Simulation summary

CuPt-ordered GaInP2 in R3m by RPBE+D3 => atomic volume 23.5 A^3/atom
Mn2Ca3O7 in Cmcm by PBEsol => longest Mn–X distance (X = first-shell neighbor) 1.910 Å
Nb2S3Se, sheet by LDA => D(E) averaged from about 0.2 eV below to about 0.2 eV above EF 0.830 states/eV per atom
InGaPAs in P-4m2, -3.6% biaxial strain in the (110) plane by GW (G0W0@PBE) => calculated smallest valence-to-conduction band gap at the same k-point 0.847 eV
Ti2SrBaO6 in Fm-3m by PBEsol (remark: doubtful: the cells may differ in a second way, such as a distortion that only some of them made, so their differences needn't come from the stated change) => energy relative to the ordered Pmm2 structure 7.560 meV/atom
sphalerite (ZnS) by r²SCAN => ΔE (vs. P63mc phase) -0.33 meV/atom
Ba3HfSn2O9 in P4/mmm by PBE (remark: doubtful) => harmonic mean of the directional hole effective masses 1.852 m_e
PbO, 2D form by PBE => VBM depth below vacuum 4.09 eV